[HSE06 with spin–orbit coupling] AgIrO8S2 in C2/m, #12, holes in the valence band: Seebeck coefficient at 300 K and a carrier concentration of 1e+18 cm⁻³ = 734 μV/K, Seebeck coefficient at 300 K and a carrier concentration of 1e+19 cm⁻³ = 536 μV/K, Seebeck coefficient at 300 K and a carrier concentration of 1e+20 cm⁻³ = 338 μV/K, Seebeck coefficient at 300 K and a carrier concentration of 1e+21 cm⁻³ = 142 μV/K
[HSE06 with spin–orbit coupling] NbO2 in C2/m, #12, holes in the valence band: Seebeck coefficient at 300 K and a carrier concentration of 1e+18 cm⁻³ = 576 μV/K, Seebeck coefficient at 300 K and a carrier concentration of 1e+19 cm⁻³ = 450 μV/K, Seebeck coefficient at 300 K and a carrier concentration of 1e+20 cm⁻³ = 257 μV/K, Seebeck coefficient at 300 K and a carrier concentration of 1e+21 cm⁻³ = 99 μV/K
[r2SCAN with spin–orbit coupling] Al2Ge2O8Sr in P-3, #147, electrons in the conduction band: Seebeck coefficient at 300 K and a carrier concentration of 1e+18 cm⁻³ = -390 μV/K, Seebeck coefficient at 300 K and a carrier concentration of 1e+19 cm⁻³ = -201 μV/K, Seebeck coefficient at 300 K and a carrier concentration of 1e+20 cm⁻³ = -62 μV/K
[r2SCAN with spin–orbit coupling] NaGaO2 in Pna21, electrons: Seebeck coefficient at 300 K and a carrier concentration of 1e+18 cm⁻³ = -365 μV/K, Seebeck coefficient at 300 K and a carrier concentration of 1e+19 cm⁻³ = -179 μV/K, Seebeck coefficient at 300 K and a carrier concentration of 1e+20 cm⁻³ = -52 μV/K
[HSE06 with spin–orbit coupling] ordered Ga0.75Al0.25N in Cm, #8, electrons in the conduction band: Seebeck coefficient at 300 K and a carrier concentration of 1e+18 cm⁻³ = -307 μV/K, Seebeck coefficient at 300 K and a carrier concentration of 1e+19 cm⁻³ = -131 μV/K, Seebeck coefficient at 300 K and a carrier concentration of 1e+20 cm⁻³ = -34 μV/K
[HSE06 with spin–orbit coupling] SrSeO3 in P21/m, electrons: Seebeck coefficient at 300 K and a carrier concentration of 1e+18 cm⁻³ = -615 μV/K, Seebeck coefficient at 300 K and a carrier concentration of 1e+19 cm⁻³ = -417 μV/K, Seebeck coefficient at 300 K and a carrier concentration of 1e+20 cm⁻³ = -230 μV/K, Seebeck coefficient at 300 K and a carrier concentration of 1e+21 cm⁻³ = -87 μV/K
[HSE06 with spin–orbit coupling] Cs2F6Hf in P-3m1, #164, electrons in the conduction band: Seebeck coefficient at 300 K and a carrier concentration of 1e+18 cm⁻³ = -416 μV/K, Seebeck coefficient at 300 K and a carrier concentration of 1e+19 cm⁻³ = -224 μV/K, Seebeck coefficient at 300 K and a carrier concentration of 1e+20 cm⁻³ = -71 μV/K, Seebeck coefficient at 300 K and a carrier concentration of 1e+21 cm⁻³ = -25 μV/K
[r2SCAN with spin–orbit coupling] AsBO3Sr3 in P63/mmc, #194, holes in the valence band: Seebeck coefficient at 300 K and a carrier concentration of 1e+18 cm⁻³ = 693 μV/K, Seebeck coefficient at 300 K and a carrier concentration of 1e+19 cm⁻³ = 494 μV/K, Seebeck coefficient at 300 K and a carrier concentration of 1e+20 cm⁻³ = 295 μV/K, Seebeck coefficient at 300 K and a carrier concentration of 1e+21 cm⁻³ = 94 μV/K
[r2SCAN with spin–orbit coupling] Ca3O8V2 in C2/m, #12, electrons in the conduction band: Seebeck coefficient at 300 K and a carrier concentration of 1e+18 cm⁻³ = -665 μV/K, Seebeck coefficient at 300 K and a carrier concentration of 1e+19 cm⁻³ = -467 μV/K, Seebeck coefficient at 300 K and a carrier concentration of 1e+20 cm⁻³ = -274 μV/K, Seebeck coefficient at 300 K and a carrier concentration of 1e+21 cm⁻³ = -112 μV/K
[HSE06 with spin–orbit coupling] talc (H2Mg3O12Si4) in P-1, #2, holes in the valence band (remark: The holes are so heavy that they may hop rather than move in bands, which the calculation assumes): Seebeck coefficient at 300 K and a carrier concentration of 1e+18 cm⁻³ = 756 μV/K, Seebeck coefficient at 300 K and a carrier concentration of 1e+19 cm⁻³ = 558 μV/K, Seebeck coefficient at 300 K and a carrier concentration of 1e+20 cm⁻³ = 362 μV/K, Seebeck coefficient at 300 K and a carrier concentration of 1e+21 cm⁻³ = 180 μV/K
[r2SCAN with spin–orbit coupling] Zn2(HPO3)2·5H2O in P-1, electrons: Seebeck coefficient at 300 K and a carrier concentration of 1e+18 cm⁻³ = -504 μV/K, Seebeck coefficient at 300 K and a carrier concentration of 1e+19 cm⁻³ = -308 μV/K, Seebeck coefficient at 300 K and a carrier concentration of 1e+20 cm⁻³ = -133 μV/K, Seebeck coefficient at 300 K and a carrier concentration of 1e+21 cm⁻³ = -34 μV/K
[r2SCAN with spin–orbit coupling] AsCaFZn in P4/nmm, #129, holes in the valence band: Seebeck coefficient at 300 K and a carrier concentration of 1e+18 cm⁻³ = 574 μV/K, Seebeck coefficient at 300 K and a carrier concentration of 1e+19 cm⁻³ = 380 μV/K, Seebeck coefficient at 300 K and a carrier concentration of 1e+20 cm⁻³ = 213 μV/K, Seebeck coefficient at 300 K and a carrier concentration of 1e+21 cm⁻³ = 67 μV/K
[r2SCAN with spin–orbit coupling] enargite-type Cu3PSe4, holes in the valence band (remark: The undoped crystal's own electrons and holes change the coefficient by 10 μV/K or more up to 10¹⁹ per cm³ at 600 K and up to 10²⁰ at 900 K, and the second set's often at heavier doping and lower temperature too. Those values, of which some even have their sign reversed, hang on the gap, and on giving electrons and holes the same relaxation time. r2SCAN usually makes a gap too narrow. HSE06 gives these bands a gap of 1.02 eV): Seebeck coefficient at 300 K and a carrier concentration of 1e+18 cm⁻³ = 438 μV/K, Seebeck coefficient at 300 K and a carrier concentration of 1e+19 cm⁻³ = 251 μV/K, Seebeck coefficient at 300 K and a carrier concentration of 1e+20 cm⁻³ = 122 μV/K, Seebeck coefficient at 300 K and a carrier concentration of 1e+21 cm⁻³ = 54 μV/K
[r2SCAN with spin–orbit coupling] ferroelectric P2S6Sn2, holes in the valence band: Seebeck coefficient at 300 K and a carrier concentration of 1e+18 cm⁻³ = 641 μV/K, Seebeck coefficient at 300 K and a carrier concentration of 1e+19 cm⁻³ = 443 μV/K, Seebeck coefficient at 300 K and a carrier concentration of 1e+20 cm⁻³ = 249 μV/K, Seebeck coefficient at 300 K and a carrier concentration of 1e+21 cm⁻³ = 87 μV/K
[r2SCAN with spin–orbit coupling] langasite-type Ba3Ga3O14Si2Ta, electrons in the conduction band: Seebeck coefficient at 300 K and a carrier concentration of 1e+18 cm⁻³ = -457 μV/K, Seebeck coefficient at 300 K and a carrier concentration of 1e+19 cm⁻³ = -263 μV/K, Seebeck coefficient at 300 K and a carrier concentration of 1e+20 cm⁻³ = -106 μV/K, Seebeck coefficient at 300 K and a carrier concentration of 1e+21 cm⁻³ = -38 μV/K
[r2SCAN with spin–orbit coupling] BrInTe in P21/c, #14, electrons in the conduction band: Seebeck coefficient at 300 K and a carrier concentration of 1e+18 cm⁻³ = -526 μV/K, Seebeck coefficient at 300 K and a carrier concentration of 1e+19 cm⁻³ = -328 μV/K, Seebeck coefficient at 300 K and a carrier concentration of 1e+20 cm⁻³ = -142 μV/K, Seebeck coefficient at 300 K and a carrier concentration of 1e+21 cm⁻³ = -36 μV/K
[r2SCAN with spin–orbit coupling] h-O3W in P6/mmm, #191, electrons in the conduction band (remark: The undoped crystal's own electrons and holes change the coefficient by 10 μV/K or more up to 10¹⁸ per cm³ at 900 K, and the second set's often at heavier doping and lower temperature too. Those values hang on the gap, and on giving electrons and holes the same relaxation time. r2SCAN usually makes a gap too narrow. HSE06 gives these bands a gap of 1.68 eV): Seebeck coefficient at 300 K and a carrier concentration of 1e+18 cm⁻³ = -477 μV/K, Seebeck coefficient at 300 K and a carrier concentration of 1e+19 cm⁻³ = -294 μV/K, Seebeck coefficient at 300 K and a carrier concentration of 1e+20 cm⁻³ = -149 μV/K, Seebeck coefficient at 300 K and a carrier concentration of 1e+21 cm⁻³ = -25 μV/K
[HSE06 with spin–orbit coupling] AgO8ScSe2 in C2/m, #12, electrons in the conduction band: Seebeck coefficient at 300 K and a carrier concentration of 1e+18 cm⁻³ = -412 μV/K, Seebeck coefficient at 300 K and a carrier concentration of 1e+19 cm⁻³ = -221 μV/K, Seebeck coefficient at 300 K and a carrier concentration of 1e+20 cm⁻³ = -78 μV/K, Seebeck coefficient at 300 K and a carrier concentration of 1e+21 cm⁻³ = -42 μV/K
[HSE06 with spin–orbit coupling] Cs3F7Ti in P4/mbm, #127, holes in the valence band: Seebeck coefficient at 300 K and a carrier concentration of 1e+18 cm⁻³ = 797 μV/K, Seebeck coefficient at 300 K and a carrier concentration of 1e+19 cm⁻³ = 599 μV/K, Seebeck coefficient at 300 K and a carrier concentration of 1e+20 cm⁻³ = 400 μV/K, Seebeck coefficient at 300 K and a carrier concentration of 1e+21 cm⁻³ = 198 μV/K
[HSE06 with spin–orbit coupling] AsCdNa in Pnma, #62, electrons in the conduction band: Seebeck coefficient at 300 K and a carrier concentration of 1e+18 cm⁻³ = -89 μV/K, Seebeck coefficient at 300 K and a carrier concentration of 1e+19 cm⁻³ = -35 μV/K
[r2SCAN with spin–orbit coupling] t-CPPD (Ca2P2O7·2H2O), electrons in the conduction band: Seebeck coefficient at 300 K and a carrier concentration of 1e+18 cm⁻³ = -414 μV/K, Seebeck coefficient at 300 K and a carrier concentration of 1e+19 cm⁻³ = -223 μV/K, Seebeck coefficient at 300 K and a carrier concentration of 1e+20 cm⁻³ = -74 μV/K
[r2SCAN with spin–orbit coupling] S3Sb2 in R-3m, #166, holes in the valence band (remark: The undoped crystal's own electrons and holes change the coefficient by 10 μV/K or more up to 10¹⁸ per cm³ at 600 K and up to 10¹⁹ at 900 K, and the second set's often at heavier doping and lower temperature too. Those values hang on the gap, and on giving electrons and holes the same relaxation time. r2SCAN usually makes a gap too narrow. HSE06 gives these bands a gap of 0.70 eV): Seebeck coefficient at 300 K and a carrier concentration of 1e+18 cm⁻³ = 518 μV/K, Seebeck coefficient at 300 K and a carrier concentration of 1e+19 cm⁻³ = 331 μV/K, Seebeck coefficient at 300 K and a carrier concentration of 1e+20 cm⁻³ = 182 μV/K, Seebeck coefficient at 300 K and a carrier concentration of 1e+21 cm⁻³ = 71 μV/K
[r2SCAN with spin–orbit coupling] IrAl3 in P63/mmc, holes (remark: The undoped crystal's own electrons and holes change the coefficient by 10 μV/K or more up to 10²¹ per cm³ at 300 K, up to 10²¹ at 600 K and up to 10²¹ at 900 K, and the second set's often at heavier doping and lower temperature too. Those values, of which some even have their sign reversed, hang on the overlap, and on giving electrons and holes the same relaxation time. HSE06 gives these bands no gap): Seebeck coefficient at 300 K and a carrier concentration of 1e+18 cm⁻³ = -4 μV/K, Seebeck coefficient at 300 K and a carrier concentration of 1e+19 cm⁻³ = -4 μV/K, Seebeck coefficient at 300 K and a carrier concentration of 1e+20 cm⁻³ = -4 μV/K, Seebeck coefficient at 300 K and a carrier concentration of 1e+21 cm⁻³ = -4 μV/K
[HSE06 with spin–orbit coupling] LaBi5O9 in Cm, electrons: Seebeck coefficient at 300 K and a carrier concentration of 1e+18 cm⁻³ = -568 μV/K, Seebeck coefficient at 300 K and a carrier concentration of 1e+19 cm⁻³ = -370 μV/K, Seebeck coefficient at 300 K and a carrier concentration of 1e+20 cm⁻³ = -175 μV/K, Seebeck coefficient at 300 K and a carrier concentration of 1e+21 cm⁻³ = -34 μV/K
[r2SCAN with spin–orbit coupling] La2Ti2O7 in C2/m, electrons: Seebeck coefficient at 300 K and a carrier concentration of 1e+18 cm⁻³ = -739 μV/K, Seebeck coefficient at 300 K and a carrier concentration of 1e+19 cm⁻³ = -540 μV/K, Seebeck coefficient at 300 K and a carrier concentration of 1e+20 cm⁻³ = -343 μV/K, Seebeck coefficient at 300 K and a carrier concentration of 1e+21 cm⁻³ = -155 μV/K
[r2SCAN with spin–orbit coupling] beta-GaN, electrons in the conduction band: Seebeck coefficient at 300 K and a carrier concentration of 1e+18 cm⁻³ = -272 μV/K, Seebeck coefficient at 300 K and a carrier concentration of 1e+19 cm⁻³ = -106 μV/K, Seebeck coefficient at 300 K and a carrier concentration of 1e+20 cm⁻³ = -28 μV/K
[r2SCAN with spin–orbit coupling] AgScSe3Sr in P21/m, #11, holes in the valence band (remark: The undoped crystal's own electrons and holes change the coefficient by 10 μV/K or more up to 10¹⁸ per cm³ at 900 K, and the second set's often at heavier doping and lower temperature too. Those values hang on the gap, and on giving electrons and holes the same relaxation time. r2SCAN usually makes a gap too narrow. HSE06 gives these bands a gap of 1.40 eV): Seebeck coefficient at 300 K and a carrier concentration of 1e+18 cm⁻³ = 473 μV/K, Seebeck coefficient at 300 K and a carrier concentration of 1e+19 cm⁻³ = 280 μV/K, Seebeck coefficient at 300 K and a carrier concentration of 1e+20 cm⁻³ = 118 μV/K, Seebeck coefficient at 300 K and a carrier concentration of 1e+21 cm⁻³ = 17 μV/K
[r2SCAN with spin–orbit coupling] BeCd3Se4 in P-43m, #215, electrons in the conduction band: Seebeck coefficient at 300 K and a carrier concentration of 1e+18 cm⁻³ = -246 μV/K, Seebeck coefficient at 300 K and a carrier concentration of 1e+19 cm⁻³ = -90 μV/K, Seebeck coefficient at 300 K and a carrier concentration of 1e+20 cm⁻³ = -24 μV/K
[HSE06 with spin–orbit coupling] BaF4Pd in I4/mcm, #140, electrons in the conduction band: Seebeck coefficient at 300 K and a carrier concentration of 1e+18 cm⁻³ = -631 μV/K, Seebeck coefficient at 300 K and a carrier concentration of 1e+19 cm⁻³ = -434 μV/K, Seebeck coefficient at 300 K and a carrier concentration of 1e+20 cm⁻³ = -242 μV/K, Seebeck coefficient at 300 K and a carrier concentration of 1e+21 cm⁻³ = -91 μV/K
[HSE06 with spin–orbit coupling] Al17O21N3 in P1, electrons: Seebeck coefficient at 300 K and a carrier concentration of 1e+18 cm⁻³ = -370 μV/K, Seebeck coefficient at 300 K and a carrier concentration of 1e+19 cm⁻³ = -183 μV/K, Seebeck coefficient at 300 K and a carrier concentration of 1e+20 cm⁻³ = -54 μV/K
[r2SCAN with spin–orbit coupling] orthorhombic PSi in Cmc21, #36, electrons in the conduction band: Seebeck coefficient at 300 K and a carrier concentration of 1e+18 cm⁻³ = -563 μV/K, Seebeck coefficient at 300 K and a carrier concentration of 1e+19 cm⁻³ = -368 μV/K, Seebeck coefficient at 300 K and a carrier concentration of 1e+20 cm⁻³ = -189 μV/K, Seebeck coefficient at 300 K and a carrier concentration of 1e+21 cm⁻³ = -60 μV/K
[r2SCAN with spin–orbit coupling] C4H8Li2O8 in P-1, #2, electrons in the conduction band (remark: The electrons are so heavy that they may hop rather than move in bands, which the calculation assumes): Seebeck coefficient at 300 K and a carrier concentration of 1e+18 cm⁻³ = -690 μV/K, Seebeck coefficient at 300 K and a carrier concentration of 1e+19 cm⁻³ = -491 μV/K, Seebeck coefficient at 300 K and a carrier concentration of 1e+20 cm⁻³ = -293 μV/K, Seebeck coefficient at 300 K and a carrier concentration of 1e+21 cm⁻³ = -94 μV/K